Simulation summary

* monoclinic Pt-Ni-Ag-Co compound Pt<sub>2</sub>NiAgCo<sub>8</sub> (P2/m), -1% uniaxial strain along [010]: DFT-PBEsol calculated VBM–CBM gap 0.00 eV
* orthorhombic Zn<sub>4</sub>MgSe<sub>4</sub>Te (Imm2): LC-ωPBE (remark: doubtful: the k-mesh, or the interpolation on it, may be too coarse) calculated VBM–CBM gap 7.97 eV